Simulation summary

At the LDA level, Pt2SeS3 in P-3m1 (remark: doubtful: it includes the strain energy of another functional's geometry) shows a ΔE<sub>mix</sub> vs. P-3m1 PtSe<sub>2</sub> and P-3m1 PtS<sub>2</sub> of 4.829 meV/atom.